DFT results

crystal, system, method, remark, result
amorphous Ga₂O₃, "O atom (neighbours Ga at 1.85 Å (which has 4 O), Ga at 1.91 Å (3 O), Ga at 1.92 Å (4 O); 2.61 Å from the defect) at interstitial H (charge -1; as H on metal; nearest metals Ga at 1.5 Å, Ga at 2.2 Å, Ga at 2.7 Å, Ga at 2.8 Å and Ga at 2.9 Å)", LAK ΔSCF on r2SCAN geometries, "not checked against measurements; a learned potential made the glass; usually not the lowest form at this charge; without the cell's charged background, about 0.2 eV higher per unit of positive charge", "O 1s chemical shift in binding energy, referenced to the average of all O sites in the defect-free film 0.02 eV"
α-cristobalite SiO₂(101) surface with 4.9 single silanol groups per nm², "band of the O-H stretch of weakly hydrogen-bonded OH bonded to Si (the lower in wavenumber of 2 such; 4 modes per cell) at the reacting site after the step O-SiMe3* + BCl3 → O-BCl2* + SiMe3Cl (earlier: SiMe3(NMe2) binds at O-H and loses NMe2 as HNMe2), simulation cell of 1.6 nm²", rev-vdW-DF2, the product may have lower forms, d_avg of the bonds involved in the stretching mode 0.976 angstrom